Calculated properties

Measurements on BaSnO3 (Pm-3m) find a band gap of 3.1 eV (perovskite). Within DFT-HSE06, perovskite barium stannate is found to have a calculated widest gap near the Fermi level of 2.511 eV and a calculated gap between filled and empty levels of 2.511 eV. A W substitutional on Sc (W_Sc) in hexagonal ScZn2 (P-62m, No. 189) (site fraction 1/9) was studied in r²SCAN+SOC, where its substitution energy equals 2.65 eV. Within r²SCAN+rVV10, monoclinic CoCuAl(100) surface (P21/m, No. 11) (slab thickness = 7.7 Å) is found to have a density of states within about 0.2 eV of the Fermi level of 0.483 states/eV per atom, a spin polarisation near the Fermi level of -26.87 % and a largest spin moment on one atom of 1.805 μB. Within PBEsol+DMFT, orthorhombic Cr3Co (Cmcm, No. 63) is found to have a calculated band gap of 0.00 eV. rhombohedral BaAuGa2 (R-3m, No. 166) was studied in PET-OMat-S (machine-learned potential), where its bulk modulus equals 49 GPa. Within TM, tetragonal Sc2HfIr3(101) surface (P4/mmm, No. 123) (slab thickness = 11.9 Å) is found to have a density of states within about 0.2 eV of the Fermi level of 0.497 states/eV per atom. Within PET-OMat-S (machine-learned potential), monoclinic Mn2Pd3Ag6 (C2/m, No. 12) is found to have a formation energy of -0.06 eV/atom. orthorhombic Ga2AlP2Sb (Imm2, No. 44) was studied in DFT-PBEsol (remark: doubtful), where its hole mass (harmonic mean over directions) equals 0.183 m_e.